Calculated properties

When the Ga vacancy complexed with the N vacancy in gallium mononitride (charge +3, spin 3/2, about Cs symmetry, nucleus: Ga with 4 N at 1.93 to 1.95 Å, 1.93 Å from the atom with the most spin, mean of 2 alike) is calculated with PBEsol on HSE06 geometries (remark: a state with opposed spins is lower; the ground state is unsure; the isotropic part lacks core polarization), the A_iso(⁶⁹Ga) is -31.5 MHz and the dipolar hyperfine coupling T(⁶⁹Ga) (A∥ = A_iso + 2T) is -0.71 MHz. When F at an interstitial site complexed with H at an interstitial site in indium gallium zinc oxide (#10) (Ga and Zn ordered in rows, charge +1, spin 1/2, about C1 symmetry, nucleus: Ga with 4 O at 1.81 to 1.86 Å, 2.6 Å from the atom with the most spin) is calculated with PBEsol on HSE06 geometries (remark: a lower, rearranged state exists; the isotropic part lacks core polarization), the A_iso(⁶⁹Ga) is -29.9 MHz and the dipolar hyperfine coupling T(⁶⁹Ga) (A∥ = A_iso + 2T) is 0.56 MHz. We ran DD-PBE0 on HSE06 geometries on Si at the Ga position complexed with the Ga vacancy in beta-gallium sesquioxide (#12) (charge -1, spin 1/2, on the Ga site with 4 O at a mean 1.84 Å and the Ga site with 4 O at a mean 1.84 Å, about Cs symmetry, nucleus: Ga with 6 O at 1.91 to 2.05 Å, 2.05 Å from the atom with the most spin, mean of 2 alike) (remark: this charge is never the stable one; the isotropic part lacks core polarization) and found that its A_iso(⁶⁹Ga) is -83.1 MHz and its dipolar hyperfine coupling T(⁶⁹Ga) (A∥ = A_iso + 2T) is 1.33 MHz.